With LAK ΔSCF on r2SCAN geometries, we obtain for an In atom (neighbours O at 2.05, 2.11, 2.12, 2.22 and 2.26 Å; nearest metal Zn at 3.01 Å; 2.66 Å from the defect) at interstitial H (charge +1; as a hydroxyl; nearest metals Ga at 2.6 Å, In at 2.7 Å, In at 2.8 Å, In at 2.9 Å and Zn at 3.3 Å) in amorphous oxide with a metal composition of In:Ga:Zn = 5:1:6 (remark: not checked against measurements; a learned potential made the glass; without the cell's charged background, about 0.2 eV higher per unit of positive charge) an In 3d core-level binding energy shift relative to the In average in the defect-free film of 0.54 eV. Calculations on HCOOH* to HCO* + OH* conversion on an acac-precovered Ir(111) surface (1.9 acac per nm²) (1.61 nm² cell, acac: acetylacetonate) with rev-vdW-DF2 (remark: this method missed its lab check on clean surfaces' barriers) yield an E_TS − E_IS, with the adsorbed reactant as initial state of 0.29 eV and an E_TS − E(separately adsorbed products) of 0.36 eV. Calculations on a single Co adatom on Mo(110) with Ru in a quarter of its top layer with r2SCAN+rVV10 (remark: not checked against measurements; functionals disagree on its spin; the added element's arrangement is assumed) yield a minimum activation energy for surface diffusion by hopping of 0.583 eV. With TASK on r2SCAN+rVV10 geometries, we obtain for a Pt(110)/m-Hf₀.₅Zr₀.₅O₂(001) (P21/c)/Pt(110) capacitor under short-circuit boundary conditions (8 cation planes thick, ordered alloy, clamped to the polar phase's lattice, twofold axis a along the polar phase's long axis, fcc Pt strained to fit the film, abrupt single-domain model) (remark: the same calculation in HSE06 missed its lab check; the electrode is strained by up to 5.7%; an electrode reconstructed) a Schottky barrier for electrons, averaged over the two electrodes of 2.44 eV and a (Φ_p,top + Φ_p,bottom)/2 of 2.70 eV. Calculations on hexagonal GaN (P63mc) with Al substituting for 6.25% of the Ga atoms (2.7×10²¹ cm⁻³) (periodic dopants in charge state q = 0, undoped lattice parameters from r2SCAN, w/o SOC) with TASK on r2SCAN geometries (remark: not checked against measurements) yield a conduction band velocity renormalization v/v_undoped at the nominal Fermi level for one electron per dopant (corrected for Brillouin-zone folding) of 0.99, a spectral weight of the unfolded conduction band at the hypothetical E_F for n = N_dopant of 99 %, a proportion of conduction-band wavefunction weight on Al sites at E_F assuming one electron per dopant of 0.6 % and a wavefunction weight of the undoped conduction band on the replaced atom, at the nominal Fermi level for one electron per impurity atom of 2.3 %. With rev-vdW-DF2, we obtain for the reaction SiH3N(CH3)2* → N(CH3)2* + SiH3* on Si-terminated IrSi(011) (axes b < a < c) precovered with 3.8 N(CH3)2 per nm² (1.57 nm² surface supercell) (remark: this method missed its lab check on clean surfaces' barriers; the layer rearranges into a higher form than its reference, and a lower one may exist; any barrier to entering the layer is left out; only an estimate, as no saddle converged) an E_a,app (from the gas-phase reactant) of -0.23 eV. Calculations on the short-circuited Mo(110)/Pca2_1-Hf₀.₅Zr₀.₅O₂(001)/Mo(110) heterostructure (8 cation planes thick, ordered alloy, bcc Mo strained to fit the film, abrupt single-domain model, polarization counted from cubic fluorite, with 1/2 O removed for each outermost cation at its top interface, polarized away from the top interface) with RPBE on r2SCAN+rVV10 geometries (remark: not checked against measurements) yield an E_⊥ in the film (normal to the film plane, negative if opposing P) of 0.6 MV/cm. With r2SCAN, we obtain for the complex formed by antisite carbon on the silicon sublattice and a vanadium substitutional on silicon in 4H-SiC (4H polytype, charge state +1, point group Cs) (remark: the defect has a further local mode, which wasn't calculated) an average distance between the defect C atom and 4 neighboring C atoms of 1.669 Å and a net spin magnetic moment of 0 μ_B. Calculations on the reaction Be (adatom) + Ga (top layer) → Be (top layer) + Ga (adatom) (incorporation of an adatom) on bare GaSb(110) (surface cell area 1.58 nm²) with rev-vdW-DF2//r2SCAN+rVV10 (remark: not checked against measurements; includes a rearrangement of the surface) yield an incorporation energy (negative if favourable) of -0.96 eV. Calculations on the complex formed by a manganese substitutional on gallium and a fluorine interstitial in wurtzite GaN (charge +2, spin 1/2, about Cs symmetry, nucleus: Ga with 4 N at 1.93 to 2.00 Å, 3.21 Å from the atom with the most spin, mean of 2 alike) with r2SCAN on HSE06 geometries (remark: may be spin-contaminated; the isotropic part lacks core polarization; in a test radical the isotropic part was over 25% off the all-electron value) yield an isotropic hyperfine parameter a(⁶⁹Ga) of 25.0 MHz and a dipolar hyperfine coupling T(⁶⁹Ga) (A∥ = A_iso + 2T) of 1.27 MHz. Calculations on the band of the symmetric Mo-O stretch of O bonded to Mo (one mode per cell) at the reacting site before the step O-H* + O-MoO2Cl* → (O)2MoO2* + HCl (earlier: MoO2Cl2 binds at O-H and loses Cl as HCl) on Si(100)-(2×1) with 0.5 ML OH and 0.5 ML H (one of each on every dimer, OH all on one side of the row) (1.2 nm² supercell) with rev-vdW-DF2 yield a mean length of the bonds involved in the stretch of 1.703 Å. With HSE06 at r2SCAN's lattice, we obtain for a hydrogen interstitial in zinc-blende ZnS (defect charge +1, point group C3v) a H-S bond distance at the defect in the 64-site cell with one k-point of 1.336 Å.